Relaxed structures from a DFT study of Li on Ga's site at the perfect basal screw dislocation in GaN (P63mc)

They can include metastable forms and reference structures, such as a clean host or a free molecule. Learned potentials proposed many of the starting structures, and made any amorphous part.

The defect in the dipole's cell (Ga287LiN288, charge -1, net moment 1 μB), relaxed in r2SCAN:
576
Lattice="16.6421 -15.5336 1.5917 16.5744 15.5336 -1.592 0 0 12.7345" pbc="T T T"
N 23.266 7.445 -0.678
Ga 10.362 8.081 -0.633
N 12.205 7.446 -0.478
Ga 21.431 8.09 -0.512
N 21.433 10.045 -0.491
Ga 12.211 10.651 -0.489
N 21.427 4.876 -0.408
Ga 12.219 5.497 -0.421
N 17.736 7.458 -0.407
Ga 15.896 8.09 -0.4
N 15.897 10.04 -0.401
Ga 17.735 10.68 -0.394
Ga 21.409 2.921 -0.256
N 15.904 4.863 -0.317
Ga 17.741 5.507 -0.326
N 17.731 12.63 -0.317
Ga 15.89 13.266 -0.29
N 12.205 2.26 -0.187
Ga 15.896 2.913 -0.151
N 17.726 2.274 -0.143
N 15.93 -0.318 0.13
Ga 17.761 0.327 0.101
N 21.407 -0.33 0.155
Ga 12.243 0.315 0.178
Ga 23.224 0.316 0.234
N 3.859 2.273 0.214
Ga 29.718 2.902 0.235
N 17.77 -2.903 0.311
Ga 15.932 -2.268 0.293
N 12.247 -2.92 0.389
Ga 21.457 -2.276 0.388
N 10.432 -0.326 0.377
N 25.997 2.224 0.395
Ga 10.414 -2.271 0.535
Ga 23.305 -4.859 0.63
N 23.283 -2.922 0.578
Ga 7.609 2.9 0.561
N 7.613 4.848 0.608
N 10.405 -5.5 0.661
Ga 26.049 5.476 0.658
N 27.008 -5.503 0.927
Ga 6.699 -4.849 0.944
N 9.43 7.437 0.944
Ga 24.202 8.083 0.892
N 6.689 -2.893 0.969
Ga 27.008 -2.34 1.023
N 27.091 -0.435 1.009
Ga 24.214 2.879 1.046
N 24.215 4.846 0.989
Ga 9.443 5.487 0.96
N 20.498 7.461 1.093
Ga 13.134 8.081 1.123
N 13.139 10.025 1.11
Ga 20.502 10.679 1.117
N 28.858 -2.944 1.208
Ga 4.852 -2.272 1.18
N 9.392 2.244 1.241
N 13.147 4.856 1.195
Ga 20.503 5.509 1.186
N 14.975 7.449 1.192
Ga 18.66 8.094 1.178
N 18.661 10.045 1.189
Ga 14.972 10.674 1.194
Ga 6.644 0.348 1.323
N 18.663 4.871 1.27
Ga 14.983 5.5 1.262
N 14.975 12.621 1.284
Ga 18.655 13.267 1.284
N 4.838 -0.32 1.397
N 20.478 2.274 1.378
Ga 13.137 2.91 1.395
Ga 18.656 2.919 1.427
N 32.534 -0.319 1.471
Ga 1.143 0.328 1.492
Ga 28.815 0.322 1.481
N 14.97 2.269 1.456
N 14.988 -13.264 1.747
N 18.689 -0.314 1.717
Ga 15.004 0.321 1.705
Ga 20.524 0.334 1.724
Ga 18.676 -12.613 1.762
N 13.178 -0.324 1.785
N 24.232 -0.336 1.83
N 28.784 2.255 1.821
Ga 4.793 2.925 1.844
N 18.698 -10.663 1.918
Ga 15.008 -10.036 1.935
N 15.01 -2.91 1.901
Ga 18.698 -2.264 1.894
N 13.176 -10.68 2.011
Ga 20.534 -10.023 2
N 15.008 -8.083 1.999
Ga 18.696 -7.438 2.007
N 18.699 -5.489 1.993
Ga 15.01 -4.86 1.993
N 20.532 -2.901 1.99
Ga 13.172 -2.274 1.954
Ga 9.446 0.316 1.96
N 6.59 2.24 2.026
N 20.534 -8.076 2.091
Ga 13.165 -7.452 2.073
N 13.173 -5.5 2.08
Ga 20.542 -4.851 2.059
Ga 26.929 2.854 2.057
N 9.462 -8.094 2.248
N 24.242 -5.499 2.248
N 9.463 -2.907 2.168
Ga 24.247 -2.229 2.164
N 26.991 4.843 2.204
Ga 6.663 5.489 2.189
Ga 24.236 -7.449 2.292
Ga 9.472 -4.86 2.265
N 7.633 -5.491 2.513
Ga 26.077 -4.847 2.51
N 23.266 7.451 2.502
Ga 10.364 8.084 2.549
N 26.065 -2.898 2.594
Ga 7.64 -2.259 2.55
N 10.388 4.846 2.593
Ga 23.273 5.492 2.591
N 12.205 7.445 2.707
Ga 21.431 8.092 2.671
N 21.433 10.047 2.693
Ga 12.206 10.673 2.693
N 3.919 -2.901 2.771
Ga 29.773 -2.275 2.831
N 7.688 -0.314 2.761
N 23.226 2.26 2.751
Ga 10.378 2.904 2.83
N 21.428 4.876 2.775
Ga 12.219 5.497 2.763
N 17.737 7.457 2.777
Ga 15.897 8.09 2.784
N 15.899 10.039 2.784
Ga 17.736 10.68 2.79
Ga 21.425 2.921 2.929
N 15.905 4.863 2.867
Ga 17.742 5.506 2.857
N 17.734 12.631 2.867
Ga 15.892 13.267 2.894
N 29.791 -0.329 3.015
Ga 3.9 0.338 3.038
Li 26.005 0.396 3.034
N 12.204 2.26 2.996
N 17.728 2.275 3.04
Ga 15.897 2.914 3.033
N 2.077 -0.316 3.056
Ga 31.605 0.323 3.084
N 17.754 -13.259 3.332
Ga 15.918 -12.619 3.349
N 15.933 -0.317 3.314
Ga 17.766 0.329 3.284
N 21.487 -0.306 3.35
Ga 12.242 0.315 3.362
Ga 23.344 0.353 3.362
N 3.86 2.274 3.396
Ga 29.73 2.912 3.416
N 15.938 -10.669 3.512
Ga 17.772 -10.025 3.515
N 17.772 -2.902 3.495
Ga 15.934 -2.267 3.476
N 21.464 -10.659 3.592
Ga 12.237 -10.044 3.624
N 17.773 -8.075 3.593
Ga 15.932 -7.443 3.588
N 15.937 -5.492 3.586
Ga 17.776 -4.852 3.575
N 12.246 -2.919 3.572
Ga 21.481 -2.255 3.572
N 10.431 -0.326 3.561
N 12.239 -8.085 3.671
Ga 21.468 -7.439 3.694
N 21.474 -5.489 3.665
Ga 12.243 -4.868 3.676
Ga 10.413 -2.271 3.718
N 26.001 2.372 3.685
Ga 7.609 2.901 3.744
Ga 10.396 -7.458 3.827
N 10.404 -5.5 3.844
Ga 23.314 -4.837 3.814
N 23.311 -2.886 3.769
N 7.613 4.849 3.79
Ga 26.049 5.472 3.839
N 23.303 -8.093 3.862
N 27.012 -5.503 4.109
Ga 6.7 -4.851 4.128
Ga 9.443 5.489 4.143
N 9.43 7.44 4.127
Ga 24.203 8.081 4.076
N 6.689 -2.893 4.152
Ga 27.03 -2.201 4.237
Ga 24.242 2.926 4.233
N 24.2 4.89 4.182
N 20.499 7.463 4.277
Ga 13.133 8.087 4.305
N 13.136 10.032 4.291
Ga 20.502 10.68 4.301
N 28.857 -2.926 4.39
Ga 4.852 -2.272 4.363
N 9.392 2.244 4.424
N 13.147 4.856 4.379
Ga 14.982 5.501 4.445
Ga 20.505 5.511 4.369
N 14.973 7.451 4.375
Ga 18.661 8.094 4.362
N 18.661 10.046 4.373
Ga 14.971 10.677 4.376
N 27.132 -0.325 4.494
Ga 6.644 0.348 4.506
N 18.665 4.873 4.455
N 14.976 12.624 4.469
Ga 18.655 13.268 4.468
N 4.837 -0.32 4.58
N 14.97 2.269 4.639
N 20.48 2.28 4.559
Ga 13.137 2.91 4.578
Ga 18.658 2.92 4.608
N 32.542 -0.316 4.655
Ga 1.149 0.329 4.675
Ga 28.865 0.326 4.651
N 14.998 -13.261 4.927
Ga 18.677 -12.612 4.944
N 18.704 -0.311 4.895
Ga 15.004 0.321 4.887
Ga 20.543 0.342 4.895
N 13.178 -0.324 4.968
N 28.831 2.283 5.011
Ga 4.793 2.925 5.027
N 18.698 -10.661 5.1
Ga 15.01 -10.031 5.116
N 15.011 -2.909 5.084
Ga 13.173 -2.274 5.136
Ga 18.704 -2.262 5.074
N 24.317 -0.3 5.143
Ga 9.445 0.316 5.144
N 13.179 -10.668 5.191
Ga 20.535 -10.02 5.181
N 15.011 -8.078 5.181
Ga 18.698 -7.437 5.189
N 18.703 -5.487 5.175
Ga 15.011 -4.858 5.176
Ga 20.545 -4.848 5.239
N 20.54 -2.897 5.166
N 6.59 2.241 5.209
Ga 26.995 2.952 5.193
N 20.536 -8.073 5.271
Ga 13.168 -7.447 5.252
N 13.174 -5.496 5.262
N 9.464 -8.09 5.432
N 24.243 -5.493 5.43
Ga 9.472 -4.86 5.448
N 9.462 -2.907 5.352
Ga 24.262 -2.24 5.372
N 27.006 4.901 5.414
Ga 6.663 5.489 5.371
Ga 24.236 -7.444 5.473
N 7.633 -5.492 5.698
Ga 26.082 -4.844 5.684
Ga 7.639 -2.258 5.734
N 23.264 7.46 5.694
Ga 10.364 8.085 5.731
N 26.072 -2.905 5.775
N 10.388 4.846 5.775
Ga 23.27 5.502 5.779
N 7.687 -0.313 5.945
N 23.208 2.259 5.94
Ga 12.219 5.498 5.946
N 12.204 7.447 5.889
Ga 21.429 8.095 5.856
N 21.432 10.05 5.877
Ga 12.206 10.675 5.874
N 3.919 -2.9 5.955
Ga 29.776 -2.261 6.008
Ga 26.098 0.343 5.96
Ga 10.378 2.904 6.013
N 21.426 4.883 5.963
Ga 17.741 5.508 6.04
N 17.736 7.458 5.96
Ga 15.896 8.092 5.967
N 15.898 10.041 5.967
Ga 17.735 10.681 5.974
Ga 21.415 2.929 6.115
N 15.904 4.864 6.05
N 17.733 12.631 6.052
Ga 15.892 13.268 6.078
N 2.078 -0.315 6.242
N 29.824 -0.319 6.219
Ga 3.901 0.338 6.222
N 12.204 2.259 6.179
N 17.728 2.275 6.22
Ga 15.897 2.914 6.215
Ga 31.625 0.328 6.277
N 17.759 -13.258 6.515
Ga 15.924 -12.616 6.531
N 15.935 -0.317 6.494
N 21.459 -0.314 6.541
Ga 12.242 0.315 6.544
Ga 17.769 0.328 6.461
Ga 23.276 0.358 6.587
N 3.861 2.274 6.58
Ga 29.754 2.919 6.597
N 15.94 -10.665 6.694
Ga 17.774 -10.024 6.698
N 17.773 -2.901 6.674
Ga 15.935 -2.267 6.657
N 10.431 -0.326 6.744
N 21.463 -10.659 6.774
Ga 12.258 -10.022 6.812
N 17.774 -8.074 6.775
Ga 15.933 -7.441 6.771
N 15.937 -5.491 6.769
N 21.472 -5.489 6.848
Ga 17.777 -4.851 6.757
N 12.246 -2.919 6.755
Ga 21.472 -2.263 6.758
N 26.01 2.262 6.78
N 12.247 -8.07 6.856
Ga 21.467 -7.44 6.877
Ga 12.244 -4.868 6.86
Ga 10.414 -2.271 6.901
Ga 7.608 2.9 6.927
N 23.303 -8.093 7.044
Ga 10.398 -7.455 7.008
N 10.405 -5.497 7.028
Ga 23.313 -4.841 6.998
N 23.303 -2.89 6.958
N 7.612 4.848 6.973
Ga 26.051 5.504 7.027
N 27.012 -5.501 7.292
Ga 6.699 -4.849 7.311
N 6.689 -2.892 7.336
Ga 9.442 5.487 7.325
N 9.429 7.437 7.308
Ga 24.2 8.092 7.263
Ga 27.017 -2.249 7.406
Ga 24.227 2.908 7.409
N 24.218 4.866 7.361
Ga 4.852 -2.272 7.548
N 20.497 7.465 7.462
Ga 13.132 8.087 7.487
Ga 18.659 8.096 7.546
N 13.135 10.034 7.473
Ga 20.501 10.681 7.485
N 28.851 -2.915 7.571
N 27.043 -0.313 7.6
N 9.392 2.244 7.608
N 13.146 4.856 7.561
N 18.661 4.873 7.639
Ga 14.981 5.502 7.628
Ga 20.5 5.514 7.554
N 14.973 7.452 7.558
N 18.661 10.047 7.557
Ga 14.97 10.677 7.56
Ga 6.644 0.348 7.691
N 20.47 2.278 7.743
N 14.97 12.625 7.652
Ga 18.654 13.268 7.653
N 4.837 -0.32 7.766
Ga 28.85 0.321 7.803
N 14.969 2.269 7.821
Ga 13.136 2.91 7.761
Ga 18.65 2.921 7.792
N 32.548 -0.318 7.851
Ga 1.152 0.329 7.864
N 15.017 -13.257 8.116
Ga 18.678 -12.612 8.128
N 18.689 -0.314 8.079
Ga 15.003 0.32 8.068
Ga 20.519 0.34 8.083
N 13.178 -0.324 8.15
N 28.819 2.269 8.178
Ga 4.792 2.923 8.211
N 18.698 -10.661 8.284
Ga 15.019 -10.028 8.303
N 15.011 -2.908 8.265
N 20.531 -2.903 8.349
Ga 13.173 -2.274 8.319
Ga 18.697 -2.264 8.257
N 24.289 -0.308 8.346
Ga 9.446 0.316 8.327
N 13.189 -10.664 8.38
Ga 20.534 -10.022 8.365
N 15.013 -8.076 8.366
Ga 13.171 -7.444 8.44
Ga 18.696 -7.438 8.373
N 13.175 -5.495 8.448
N 18.699 -5.489 8.358
Ga 15.012 -4.858 8.359
Ga 20.541 -4.853 8.422
N 6.589 2.241 8.393
Ga 26.987 2.91 8.355
N 20.535 -8.075 8.454
N 9.463 -2.905 8.536
N 9.462 -8.074 8.621
N 24.241 -5.498 8.614
Ga 9.473 -4.858 8.632
Ga 24.247 -2.25 8.563
N 26.997 4.86 8.578
Ga 6.662 5.484 8.554
Ga 24.235 -7.45 8.656
N 7.632 -5.484 8.883
Ga 26.078 -4.853 8.867
Ga 7.64 -2.258 8.918
N 23.265 7.45 8.875
Ga 10.364 8.078 8.913
N 26.067 -2.907 8.956
N 10.387 4.846 8.959
Ga 23.272 5.491 8.96
Ga 21.43 8.093 9.04
N 3.919 -2.9 9.14
N 7.688 -0.313 9.129
N 23.2 2.248 9.12
N 21.426 4.88 9.144
Ga 12.219 5.496 9.129
N 12.205 7.444 9.071
N 17.735 7.459 9.144
N 21.433 10.047 9.061
Ga 12.204 10.668 9.059
Ga 29.77 -2.268 9.194
Ga 26.043 0.324 9.171
Ga 10.378 2.904 9.197
N 15.903 4.864 9.233
Ga 17.739 5.508 9.224
Ga 15.895 8.091 9.151
N 15.896 10.041 9.15
Ga 17.734 10.681 9.157
N 17.729 12.632 9.236
Ga 21.406 2.926 9.296
Ga 15.887 13.267 9.261
N 2.077 -0.316 9.432
N 29.782 -0.322 9.387
Ga 3.9 0.338 9.409
N 12.205 2.26 9.363
N 17.723 2.275 9.405
Ga 15.893 2.914 9.398
Ga 31.602 0.323 9.454
Ga 17.757 0.328 9.645
N 17.763 -13.258 9.702
Ga 15.93 -12.616 9.72
N 15.927 -0.318 9.677
N 21.437 -0.321 9.723
Ga 12.243 0.315 9.728
Ga 15.932 -2.268 9.841
Ga 23.248 0.347 9.791
N 3.861 2.274 9.766
Ga 29.739 2.91 9.779
N 15.942 -10.666 9.882
Ga 17.776 -10.025 9.884
Ga 17.775 -4.854 9.941
N 12.247 -2.917 9.94
N 17.768 -2.904 9.857
Ga 21.459 -2.271 9.942
N 10.432 -0.326 9.928
N 25.996 2.249 9.943
N 21.462 -10.661 9.959
Ga 12.253 -10.033 9.992
N 12.241 -8.079 10.039
N 17.774 -8.076 9.959
Ga 15.933 -7.442 9.957
N 15.936 -5.492 9.954
N 21.466 -5.496 10.031
Ga 12.246 -4.866 10.045
Ga 21.465 -7.446 10.06
N 23.29 -2.903 10.138
Ga 10.414 -2.27 10.085
Ga 7.609 2.9 10.112
N 23.3 -8.098 10.226
Ga 10.399 -7.448 10.196
N 10.406 -5.494 10.213
Ga 23.306 -4.853 10.182
N 7.612 4.849 10.158
Ga 26.049 5.486 10.204
Ga 24.201 8.084 10.445
N 27.011 -5.509 10.471
Ga 6.699 -4.847 10.496
N 6.689 -2.891 10.521
N 24.216 4.855 10.542
Ga 9.443 5.486 10.51
N 9.43 7.436 10.493
Ga 27.009 -2.267 10.594
Ga 24.21 2.899 10.595
N 20.498 7.463 10.645
Ga 4.852 -2.271 10.732
N 13.146 4.856 10.746
Ga 20.501 5.511 10.738
N 14.974 7.45 10.742
Ga 13.133 8.082 10.67
Ga 18.659 8.095 10.729
N 13.136 10.027 10.654
N 18.661 10.046 10.74
Ga 14.97 10.675 10.744
Ga 20.502 10.679 10.669
N 28.846 -2.921 10.757
N 27.019 -0.328 10.755
N 9.392 2.244 10.792
N 18.661 4.873 10.821
Ga 14.982 5.5 10.813
N 14.967 12.625 10.836
Ga 18.654 13.267 10.835
N 4.838 -0.32 10.95
Ga 6.644 0.348 10.874
N 20.466 2.275 10.925
Ga 13.136 2.909 10.945
N 32.525 -0.318 11.032
Ga 1.139 0.328 11.048
Ga 28.823 0.314 10.988
N 14.969 2.269 11.006
Ga 18.647 2.921 10.976
N 15.003 -13.261 11.296
Ga 18.678 -12.613 11.316
N 13.178 -0.324 11.336
N 18.673 -0.318 11.26
Ga 15.003 0.32 11.255
Ga 20.499 0.336 11.266
Ga 18.691 -2.267 11.441
N 28.805 2.259 11.359
Ga 4.793 2.924 11.396
N 18.698 -10.663 11.471
Ga 15.014 -10.032 11.487
N 15.01 -8.08 11.55
N 18.696 -5.491 11.543
Ga 15.011 -4.86 11.544
N 15.01 -2.91 11.451
N 20.523 -2.91 11.532
Ga 13.173 -2.274 11.504
N 24.261 -0.322 11.5
Ga 9.447 0.316 11.511
Ga 26.974 2.899 11.548
N 13.181 -10.673 11.561
Ga 20.534 -10.024 11.55
N 20.534 -8.077 11.639
Ga 13.168 -7.45 11.624
Ga 18.695 -7.44 11.558
N 13.174 -5.499 11.631
Ga 20.538 -4.858 11.607
N 6.59 2.241 11.577
N 9.463 -2.906 11.72
Ga 24.233 -2.266 11.742
Ga 6.663 5.486 11.741
N 9.463 -8.089 11.8
Ga 24.232 -7.46 11.839
N 24.234 -5.513 11.795
Ga 9.472 -4.858 11.817
N 26.991 4.848 11.756
Ga 26.069 -4.877 12.046
N 7.633 -5.491 12.065
N 26.05 -2.939 12.124
Ga 7.64 -2.257 12.102
N 10.388 4.846 12.143
Ga 23.273 5.485 12.146
N 3.918 -2.901 12.323
N 7.689 -0.313 12.313
N 23.199 2.236 12.298
Ga 29.765 -2.275 12.382
Ga 25.983 0.32 12.352
Ga 10.378 2.904 12.381
N 2.075 -0.316 12.609
N 29.755 -0.326 12.575
Ga 3.899 0.338 12.59
Ga 31.588 0.322 12.643
N 17.753 -13.259 12.886
Ga 15.917 -12.621 12.904
N 15.937 -10.67 13.066
N 21.463 -10.66 13.144
Ga 17.771 -10.027 13.068
N 17.772 -8.077 13.145
Ga 15.931 -7.444 13.141
N 15.935 -5.493 13.138
Ga 17.775 -4.854 13.127
Ga 12.247 -10.041 13.176
N 12.239 -8.087 13.223
Ga 21.464 -7.446 13.246
N 21.463 -5.499 13.217
Ga 12.244 -4.868 13.228
N 23.301 -8.097 13.414
Ga 10.397 -7.456 13.379
